Simulation summary

Crystal, Symmetry, Functional, Largest atomic moment [μB], Magnetisation [T], Size of the spin polarisation at Fermi level [%], Lead of parallel spins over the best other order [meV per magnetic atom]
Ga2 O4 V1, Imma, DFT-r2SCAN, 2.08, 0.00, 0.00, -115